DFT results

Formula; Space group; Theory; Esw,ideal/(P/ε_0) [%]; Ratio of the polar well depth to the switching barrier [%]
Na2Ca2Br3Cl3; No. 146; derived from a switching path (energies and Berry phases in r2SCAN); 8.58; 100
KNbOBr4; No. 5; derived from a switching path (energies and Berry phases in r2SCAN+rVV10); 3.04; 100